Compound; Theory; Polycrystalline longitudinal elastic wave velocity v_l [km s⁻¹]; Transverse acoustic velocity v_T in polycrystalline form [km s⁻¹]; Debye temperature from elastic constants [K]
FeSi-type ruthenium monosilicide; PET-OMat-S (machine-learned potential); 6.165; 3.277; 460.6